{"compound": "Cd5SSe4", "space_group": "I-4", "method": "PBEsol", "C13 [GPa]": 47.82, "C33 [GPa]": 65.81, "C44 [GPa]": 23.16, "polycrystalline Poisson's ratio ν (Hill average)": 0.366, "longitudinal wave velocity of the polycrystalline aggregate [km/s]": 3.686, "polycrystalline shear wave velocity [km/s]": 1.695}
{"compound": "FePt₄Pd₄", "space_group": "I4/mmm, no. 139", "method": "PBEsol", "C13 [GPa]": 199.4, "C33 [GPa]": 303.0, "C44 [GPa]": 107.5, "largest on-site spin moment [μ_B]": 3.284, "polycrystalline Poisson's ratio ν (Hill average)": 0.346, "longitudinal wave velocity of the polycrystalline aggregate [km/s]": 4.641}
{"compound": "Fe₅Pt₃Pd₂", "space_group": "P4/mmm, no. 123", "method": "r2SCAN", "C13 [GPa]": 155.5, "C33 [GPa]": 295.4, "C44 [GPa]": 101.9, "largest on-site spin moment [μ_B]": 3.291, "polycrystalline Poisson's ratio ν (Hill average)": 0.312, "longitudinal wave velocity of the polycrystalline aggregate [km/s]": 4.939}
{"compound": "Mg₂SeTe", "space_group": "R3̄m, no. 166", "method": "PBEsol", "C13 [GPa]": 33.12, "C33 [GPa]": 104.3, "C44 [GPa]": 39.03, "polycrystalline Poisson's ratio ν (Hill average)": 0.229, "longitudinal wave velocity of the polycrystalline aggregate [km/s]": 4.810, "polycrystalline shear wave velocity [km/s]": 2.851}
{"compound": "CdHg₂ZnS₄", "space_group": "I4̄2m, no. 121", "method": "PBEsol", "C13 [GPa]": 57.31, "C33 [GPa]": 78.55, "C44 [GPa]": 28.80, "polycrystalline Poisson's ratio ν (Hill average)": 0.362, "longitudinal wave velocity of the polycrystalline aggregate [km/s]": 3.820, "polycrystalline shear wave velocity [km/s]": 1.778}
{"compound": "SrCa2Au", "space_group": "P4mm", "method": "PBEsol", "C13 [GPa]": 18.18, "C33 [GPa]": 33.64, "C44 [GPa]": 14.73, "polycrystalline Poisson's ratio ν (Hill average)": 0.289, "longitudinal wave velocity of the polycrystalline aggregate [km/s]": 3.081, "polycrystalline shear wave velocity [km/s]": 1.678}
{"compound": "Co₄Cu₃", "space_group": "R3̄m, no. 166", "method": "PBEsol", "C13 [GPa]": 109.0, "C33 [GPa]": 368.1, "C44 [GPa]": 71.67, "largest on-site spin moment [μ_B]": 1.644, "polycrystalline Poisson's ratio ν (Hill average)": 0.306, "longitudinal wave velocity of the polycrystalline aggregate [km/s]": 5.884}
{"compound": "CrPd₃Cu₃", "space_group": "P6₃/m, no. 176", "method": "PBEsol", "remark": "not the ground state", "C13 [GPa]": 106.5, "C33 [GPa]": 290.8, "C44 [GPa]": 38.82, "largest on-site spin moment [μ_B]": 2.957, "polycrystalline Poisson's ratio ν (Hill average)": 0.356, "longitudinal wave velocity of the polycrystalline aggregate [km/s]": 4.924}
{"compound": "Co5Pd", "space_group": "P-3m1", "method": "PBEsol", "C13 [GPa]": 134.7, "C33 [GPa]": 421.4, "C44 [GPa]": 78.64, "largest on-site spin moment [μ_B]": 1.801, "polycrystalline Poisson's ratio ν (Hill average)": 0.312}
{"compound": "Ti₃CrRu₄", "space_group": "P4/mmm, no. 123", "method": "PBEsol", "C13 [GPa]": 155.0, "C33 [GPa]": 405.1, "C44 [GPa]": 97.72, "largest on-site spin moment [μ_B]": 1.839, "polycrystalline Poisson's ratio ν (Hill average)": 0.306, "longitudinal wave velocity of the polycrystalline aggregate [km/s]": 6.460}
{"compound": "Mn₄CoAl₅", "space_group": "P4/mmm, no. 123", "method": "PBEsol", "C13 [GPa]": 119.2, "C33 [GPa]": 171.6, "C44 [GPa]": 140.1, "largest on-site spin moment [μ_B]": 2.261, "polycrystalline Poisson's ratio ν (Hill average)": 0.239, "longitudinal wave velocity of the polycrystalline aggregate [km/s]": 7.114}
{"compound": "YMnVSi₂", "space_group": "I4̄m2, no. 119", "method": "PBEsol", "remark": "doubtful", "C13 [GPa]": 97.42, "C33 [GPa]": 260.8, "C44 [GPa]": 48.52, "largest on-site spin moment [μ_B]": 1.531, "polycrystalline Poisson's ratio ν (Hill average)": 0.359}
{"compound": "TiPd₂Sn", "space_group": "I4/mmm, no. 139", "method": "PBEsol", "C13 [GPa]": 161.7, "C33 [GPa]": 195.0, "C44 [GPa]": 70.67, "polycrystalline Poisson's ratio ν (Hill average)": 0.426, "longitudinal wave velocity of the polycrystalline aggregate [km/s]": 4.540, "polycrystalline shear wave velocity [km/s]": 1.633}
{"compound": "Ti2WRu", "space_group": "P4/mmm", "method": "PBEsol", "C13 [GPa]": 149.9, "C33 [GPa]": 341.9, "C44 [GPa]": 95.46, "polycrystalline Poisson's ratio ν (Hill average)": 0.314, "longitudinal wave velocity of the polycrystalline aggregate [km/s]": 5.670, "polycrystalline shear wave velocity [km/s]": 2.955}
{"compound": "ZrTiPdIn", "space_group": "P4mm, no. 99", "method": "PBEsol", "C13 [GPa]": 114.9, "C33 [GPa]": 169.7, "C44 [GPa]": 78.47, "polycrystalline Poisson's ratio ν (Hill average)": 0.336, "longitudinal wave velocity of the polycrystalline aggregate [km/s]": 4.707, "polycrystalline shear wave velocity [km/s]": 2.342}
{"compound": "Hf2Ir", "space_group": "I4/mmm", "method": "PBEsol", "C13 [GPa]": 150.2, "C33 [GPa]": 207.2, "C44 [GPa]": 102.0, "polycrystalline Poisson's ratio ν (Hill average)": 0.346, "longitudinal wave velocity of the polycrystalline aggregate [km/s]": 3.934, "polycrystalline shear wave velocity [km/s]": 1.908}